DFT results

Si at the Σ5 (210)[001] symmetric tilt grain boundary of Ir (fcc), substituting for Ir, 1.21 solute atoms per nm² by r²SCAN => minimum Si-Ir distance 2.33 angstrom, silicon solute charge by Bader partitioning 1.39 e, expansion normal to the boundary relative to the clean boundary -0.05 angstrom